Computed values

arsenopyrite-type RhP2 in P21/c, (100) surface, 10.6 Å film | HISS | theoretical Eg^dir: 0.425 eV
Mg2ZnO3, (001) film, about 13 Å thick ({100} on the underlying cubic axes), with Cd for the outermost Zn | LDA | theoretical Eg^dir: 1.609 eV
HgMgS2 in Pmc21, (010) surface plane, 14.0 Å thick film | r2SCAN | theoretical Eg^dir: 1.834 eV
Hg4CdSe3Te2 in Imm2, (100) surface plane, 6.7 Å thick film | HSE06 | theoretical Eg^dir: 1.243 eV
AlIn4As2Sb3 in Imm2 | HSE06 | theoretical Eg^dir: 0.456 eV
BiSb3Se4Te2 in Cm | r2SCAN+D3(BJ)-ATM | theoretical Eg^dir: 0.748 eV
BaCa4Te5 in C2/m | HSE06 | theoretical Eg^dir: 2.845 eV
SrMg2P2 in P-3m1, (11-20) surface, 10.7 Å film | PBEsol | theoretical Eg^dir: 1.390 eV
Ga5P4Sb in Cm | HSE12 | theoretical Eg^dir: 1.819 eV
HgAg2SiS3Te in Cm, (010) surface plane, 4.0 Å thick film | vdW-DF3-opt1 | theoretical Eg^dir: 1.687 eV
In2Ag2GeO6 in C2/m | r2SCAN+D3(BJ)-ATM | theoretical Eg^dir: 1.106 eV
PdZnF6 in R-3 | r2SCAN | theoretical Eg^dir: 2.157 eV
Bi4Sc2Ba3 in C2/m, (010) surface plane, 9.9 Å thick film | HISS | theoretical Eg^dir: 0.685 eV
K3OBr in P4/mbm, (100) surface plane, 10.9 Å thick film | SCAN+rVV10 | theoretical Eg^dir: 0.933 eV
RhTeBr in P3m1, 2D sheet, number of layers: 2 | HSE06+D3(BJ) | theoretical Eg^dir: 2.017 eV
SrLiAs in Pnma, (010) surface plane, 11.2 Å thick film | PBEsol | theoretical Eg^dir: 1.006 eV
In2AlP3 in Cmc21 | HSE12s | theoretical Eg^dir: 2.103 eV
YInSe3 in R3m | HSE06+D3(BJ) | theoretical Eg^dir: 1.528 eV
NaRbO in P4/nmm, (100) surface plane, 6.1 Å thick film | HSE06 | theoretical Eg^dir: 1.806 eV
Zn3Mg2Se4Te in R3m, (11-20) surface plane, 4.1 Å thick film | WC | theoretical Eg^dir: 2.827 eV
Hg2SeTe in P-4m2, (100) surface plane, 11.2 Å thick film | PBEsol | theoretical Eg^dir: 0.241 eV
SrCO3 in Ama2, (110) surface, 10.7 Å film | HSE06 | theoretical Eg^dir: 5.732 eV
CaPtH4 in Immm | LDA | theoretical Eg^dir: 1.453 eV
PtHf2Se3Te3 in Cm, 2D sheet, number of layers: 2 | rev-vdW-DF2 (remark: doubtful: the cells may differ in a second way, such as a distortion that only some of them made, so their differences needn't come from the stated change) | theoretical Eg^dir: 0.333 eV
Sn2ZrS6 in P-31m | GW (G0W0 from PBE) | theoretical Eg^dir: 1.737 eV
ReO3-type calcium hexafluorozirconate, (110) surface plane, 12.0 Å thick film | HSE03 | theoretical Eg^dir: 7.667 eV
ThOHCl in R-3m, 2D sheet, number of layers: 2 | r2SCAN+D3(BJ) | theoretical Eg^dir: 4.500 eV
Tl5LaS4 in C2/m | OFR2 | theoretical Eg^dir: 1.597 eV
OsCs2O2F4 in C2/m | HSE06 | theoretical Eg^dir: 3.245 eV
Cu2CdGeS3Se in Cm, (010) surface, 3.9 Å film | PBEsol | theoretical Eg^dir: 1.771 eV
InCaClBr2 in Cmcm, (100) surface plane, 8.5 Å thick film | PBEsol | theoretical Eg^dir: 2.629 eV
CaK2Br4 in C2/m, (100) surface plane, 6.1 Å thick film | N12-SX | theoretical Eg^dir: 5.195 eV